Compound	Space group	Case	Functional	Remark	Result
InGa2N3	Cmc2_1, no. 36	tin dopant on an indium site	r²SCAN with HSE06 band edges	-	transition level above valence band (+1/0) 2.15 eV; transition level below conduction band (+1/0) 0.02 eV
Cd2ZnSe3	Imm2, no. 44	lithium dopant on a cadmium site	HSE06	further charges may be stable	transition level above valence band (+1/0) 0.03 eV; transition level below conduction band (+1/0) 1.68 eV; transition level above valence band (0/-1) 0.06 eV; transition level below conduction band (0/-1) 1.65 eV
Cu2In2SeS3	C2, no. 5	chromium dopant on a copper site, in the growth limit that most favours this defect	r²SCAN with HSE06 band edges	-	formation energy with Fermi level at valence band top (charge +2) 0.89 eV; formation energy with Fermi level at valence band top (charge +1) 0.57 eV; formation energy with Fermi level at valence band top (charge 0) 1.49 eV
Mn3Co4Si	I4/mmm, no. 139	(001) slab, terminated by 2 Mn over 2 Co	r²SCAN	-	work function 3.71 eV
2H-VS2	-	-	r²SCAN+rVV10	-	calculated least direct gap 0.77 eV
Ca3AsBr3	Pm-3m, no. 221	(310) slab, terminated by Br (out of CaAsBr) over a half-occupied layer of Ca2Br2, Br (out of CaAsBr) and Ca2Br2, from the bulk band edges	HSE06	-	electron affinity 2.61 eV
La15GdO24	C2, no. 5	(110) slab, terminated by La3O4 over LaO2, from the bulk band edges	HSE06	-	electron affinity 0.11 eV
orthorhombic perovskite ScAlO3	-	(121) slab, terminated by O over 2 O, O and O, from the bulk band edges	HSE06	-	ionization potential 8.36 eV